DFT results

Task: estimate the LAK on r2SCAN geometries result for an O atom (bonded to 1 In, 1 Ga and 2 Zn; 3.91 Å from the defect) at interstitial H (charge -1; as a hydroxyl; nearest metals Ga at 2.4 Å, Ga at 2.5 Å, Zn at 2.8 Å, Ga at 2.9 Å and Ga at 3.1 Å) in InGaZnO4 with an amorphous structure (remark: such values missed their lab check; a learned potential made the glass; metals trap two of the electrons, and in HSE06 such forms are almost never as stable as charge +1).
Answer: C_Q(¹⁷O) 3.54 MHz